Calculated properties

* ScAu2Sn (Fm-3m): r²SCAN per-atom electron population of the occupied Sc(3d) states 1.9, band center ε_3d − EF of occupied Sc states -2.74 eV, per-atom electron population of the occupied Au(5d) states 9.6, band center ε_5d − EF of occupied Au states -5.29 eV, per-atom electron population of the occupied Sn(5s) states 1.6, band center ε_5s − EF of occupied Sn states -7.90 eV
* IrAlNiO6 (#163): r2SCAN+U per-atom electron population of the occupied Ni(3d) states 8.1, band center ε_3d − EF of occupied Ni states -3.00 eV, per-atom electron population of the occupied Al(3p) states 0.6, band center ε_3p − EF of occupied Al states -4.99 eV, per-atom electron population of the occupied Ir(5d) states 6.0, band center ε_5d − EF of occupied Ir states -5.43 eV
* Tl5NaCl6 (#12): r2SCAN+rVV10 per-atom electron population of the occupied Tl(6s) states 1.9, Tl 6s-band center vs. VBM (occupied states) -3.42 eV, per-atom electron population of the occupied Tl(6p) states 0.8, per-atom electron population of the occupied Cl(3p) states 5.5, Cl 3p-band center vs. VBM (occupied states) -2.06 eV
* BiCuTi (#51): r2SCAN+rVV10 per-atom electron population of the occupied Bi(6p) states 3.5, band center ε_6p − EF of occupied Bi states -2.73 eV
* CdGdFrTe3 (#63): r2SCAN+rVV10 per-atom electron population of the occupied Gd(5d) states 1.9, per-atom electron population of the occupied Gd(4f) states 7.1, Gd 4f-band center vs. VBM (occupied states) -5.18 eV, per-atom electron population of the occupied Cd(4d) states 10, Cd 4d-band center vs. VBM (occupied states) -8.46 eV, per-atom electron population of the occupied Te(5s) states 1.8
* RbBaZnF6 (Imma): r²SCAN per-atom electron population of the occupied F(2p) states 5.7, F 2p-band center vs. VBM (occupied states) -1.65 eV
* Al4IrY (#51): r²SCAN per-atom electron population of the occupied Y(4d) states 2.2, band center ε_4d − EF of occupied Y states -2.92 eV, per-atom electron population of the occupied Ir(5d) states 8.2, band center ε_5d − EF of occupied Ir states -4.18 eV, per-atom electron population of the occupied Al(3p) states 2.2, band center ε_3p − EF of occupied Al states -4.13 eV
* EuCl2F (#15): r²SCAN per-atom electron population of the occupied Eu(5d) states 1.1, Eu 5d-band center vs. VBM (occupied states) -2.62 eV, per-atom electron population of the occupied Eu(4f) states 6.2, Eu 4f-band center vs. VBM (occupied states) -1.17 eV, per-atom electron population of the occupied Cl(3p) states 5.4, Cl 3p-band center vs. VBM (occupied states) -1.42 eV
* Ce3CmZr4O14 (#166): r2SCAN+U per-atom electron population of the occupied Ce(5d) states 1.1, Ce 5d-band center vs. VBM (occupied states) -5.00 eV, per-atom electron population of the occupied Ce(4f) states 1.2, Ce 4f-band center vs. VBM (occupied states) -0.40 eV, Cm 6d electron count per atom (filled states) 1.1, centre of the filled Cm 6d band with respect to the valence band maximum -4.99 eV
* VSnF4 (#15): r2SCAN+U per-atom electron population of the occupied F(2p) states 5.6, F 2p-band center vs. VBM (occupied states) -6.37 eV
* InPd9Zr2 (#123): r²SCAN per-atom electron population of the occupied In(5p) states 1.9, band center ε_5p − EF of occupied In states -3.79 eV
* Re2Sr2BaO9 (#166): r²SCAN per-atom electron population of the occupied Ba(5p) states 5.9, band center ε_5p − EF of occupied Ba states -12.29 eV, per-atom electron population of the occupied Re(5d) states 4.1, band center ε_5d − EF of occupied Re states -6.30 eV, per-atom electron population of the occupied O(2p) states 4.9, band center ε_2p − EF of occupied O states -4.77 eV
* scheelite-type W2BiNaO8 (#82): r²SCAN per-atom electron population of the occupied O(2p) states 4.8, O 2p-band center vs. VBM (occupied states) -2.62 eV
* In2Rb3CsBr6 (#12): r2SCAN+rVV10 per-atom electron population of the occupied In(5p) states 0.8, per-atom electron population of the occupied Br(4p) states 5.6, Br 4p-band center vs. VBM (occupied states) -1.69 eV
* Al3RhCo2 (#123): r²SCAN per-atom electron population of the occupied Co(3d) states 8.1, band center ε_3d − EF of occupied Co states -1.91 eV, per-atom electron population of the occupied Rh(4d) states 8.5, band center ε_4d − EF of occupied Rh states -3.35 eV, per-atom electron population of the occupied Al(3p) states 2.2, band center ε_3p − EF of occupied Al states -4.40 eV
* Ni2IrZn8 (C2/m): r²SCAN per-atom electron population of the occupied Ni(3d) states 9.1, band center ε_3d − EF of occupied Ni states -1.75 eV, per-atom electron population of the occupied Ir(5d) states 8.6, band center ε_5d − EF of occupied Ir states -2.71 eV, per-atom electron population of the occupied Zn(3d) states 10, band center ε_3d − EF of occupied Zn states -7.68 eV
* GaInF6 (#163): r²SCAN per-atom electron population of the occupied In(5s) states 0.4, In 5s-band center vs. VBM (occupied states) -4.13 eV, per-atom electron population of the occupied In(5p) states 0.5, In 5p-band center vs. VBM (occupied states) -2.35 eV, per-atom electron population of the occupied Ga(4s) states 0.4, Ga 4s-band center vs. VBM (occupied states) -4.82 eV
* Sr6BiSb2As (P21/c): r2SCAN+rVV10 per-atom electron population of the occupied Sb(5p) states 4.9, Sb 5p-band center vs. VBM (occupied states) -0.94 eV, per-atom electron population of the occupied As(4s) states 1.8, As 4s-band center vs. VBM (occupied states) -9.27 eV, per-atom electron population of the occupied As(4p) states 5.0, As 4p-band center vs. VBM (occupied states) -1.21 eV
* CHO (#2): r2SCAN+rVV10 per-atom electron population of the occupied C(2p) states 2.4, C 2p-band center vs. VBM (occupied states) -4.83 eV, per-atom electron population of the occupied H(1s) states 0.4, H 1s-band center vs. VBM (occupied states) -6.57 eV, per-atom electron population of the occupied O(2p) states 4.7, O 2p-band center vs. VBM (occupied states) -3.48 eV
* ZnAu6AgSr2 (#12): r²SCAN per-atom electron population of the occupied Ag(4d) states 9.9, band center ε_4d − EF of occupied Ag states -4.86 eV, per-atom electron population of the occupied Au(5d) states 9.8, band center ε_5d − EF of occupied Au states -4.56 eV, per-atom electron population of the occupied Zn(3d) states 10, band center ε_3d − EF of occupied Zn states -7.61 eV
* V2SrCs2O7 (#15): r²SCAN per-atom electron population of the occupied Cs(5p) states 5.9, Cs 5p-band center vs. VBM (occupied states) -6.21 eV, per-atom electron population of the occupied V(3d) states 3.0, V 3d-band center vs. VBM (occupied states) -2.57 eV, per-atom electron population of the occupied O(2p) states 4.9, O 2p-band center vs. VBM (occupied states) -1.51 eV
* C12H8Cl2N2O5 (#2): r2SCAN+rVV10 per-atom electron population of the occupied N(2p) states 2.7, N 2p-band center vs. VBM (occupied states) -6.09 eV, per-atom electron population of the occupied Cl(3p) states 5.0, Cl 3p-band center vs. VBM (occupied states) -3.46 eV
* Ni13Ga3Ge6 (P3121): r²SCAN per-atom electron population of the occupied Ge(4s) states 1.5, band center ε_4s − EF of occupied Ge states -9.78 eV, per-atom electron population of the occupied Ge(4p) states 3.0, band center ε_4p − EF of occupied Ge states -4.66 eV
* BiAl2SbO8 (Cmmm): r²SCAN per-atom electron population of the occupied Bi(6s) states 1.0, Bi 6s-band center vs. VBM (occupied states) -9.64 eV, per-atom electron population of the occupied Bi(6p) states 1.1, Bi 6p-band center vs. VBM (occupied states) -4.84 eV, per-atom electron population of the occupied Al(3p) states 0.7, Al 3p-band center vs. VBM (occupied states) -4.08 eV